HISS+SOC gives a (010)-oriented Al2Fe2La2C surface in C2/m (10.5 Å thick layer) (remark: doubtful: it includes the strain energy of another functional's geometry) a surface energy γ of 1.64 J/m².
OFR2 gives a (010)-oriented IrTiO4 surface in Pmn21 (9.1 Å thick layer) (remark: doubtful: it includes the strain energy of another functional's geometry) a surface energy γ of 1.11 J/m².
r2SCAN predicts that a (100)-oriented PtZr2Ge2 surface in P4/mbm (6.5 Å thick layer) has a surface energy γ of 1.60 J/m².
r2SCAN+SOC predicts that the (110) surface of RhBi4 in P4/nbm (13.3 Å film) (remark: doubtful: it includes the strain energy of another functional's geometry) has a surface energy γ of 0.40 J/m².
BEEF-vdW gives the (10-10) surface of Mg3La3PdIn2 in P-62m (13.2 Å film) (remark: doubtful: it includes the strain energy of another functional's geometry) a surface energy γ of 0.99 J/m².
PET-OMat-S (machine-learned potential) predicts that the (100) surface of CeIr2Sn2 in P4/nmm (4.4 Å film) has a surface energy γ of 0.49 J/m².
r2SCAN gives a (110)-oriented WSb2S surface in C2/m (6.3 Å thick layer) a surface energy γ of 0.88 J/m².
SCAN+rVV10 predicts that the (11-20) surface of Hf2CoCuGe2 in P3m1 (8.1 Å film) (remark: doubtful: it includes the strain energy of another functional's geometry) has a surface energy γ of 2.38 J/m².
LDA predicts that a (111)-oriented cadmium oxide surface in Pm-3n (7.2 Å thick layer) (remark: doubtful: it includes the strain energy of another functional's geometry) has a surface energy γ of 0.66 J/m². In experiments on CdO (Fm-3m), the mean surface energy is 0.5 J/m² (rough surface enthalpy from heat of dissolution of powder, heat of solution calorimetry).
PET-OMat-S (machine-learned potential) predicts that a (010)-oriented TlThTe2Br surface in P21/m (8.9 Å thick layer) has a surface energy γ of 0.32 J/m².
SevenNet-l3i5 (machine-learned potential) gives a (100)-oriented Bi3La surface in I4/mmm (4.7 Å thick layer) a surface energy γ of 0.52 J/m².
PET-OMat-S (machine-learned potential) predicts that a (100)-oriented SnPb4S5 surface in I4/m (18.6 Å thick layer) (remark: doubtful: the cells may differ in a second way, such as a distortion that only some of them made, so their differences needn't come from the stated change) has a surface energy γ of 0.21 J/m².
r2SCAN+D3(BJ) predicts that the (11-20) surface of KIrS2 in R-3m (5.6 Å film) has a surface energy γ of 1.17 J/m².
optPBE-vdW predicts that a (100)-oriented silver antimony sulfide surface in Pnma (6.2 Å thick layer) (remark: doubtful: it includes the strain energy of another functional's geometry) has a surface energy γ of 0.44 J/m².
PBEsol predicts that a (100)-oriented NiLaSiN surface in P4/nmm (9.5 Å thick layer) has a surface energy γ of 1.66 J/m².
r2SCAN+D3(BJ)-ATM gives a (11-20)-oriented InTi4MgN2 surface in P-6m2 (4.6 Å thick layer) (remark: doubtful: it includes the strain energy of another functional's geometry) a surface energy γ of 2.14 J/m².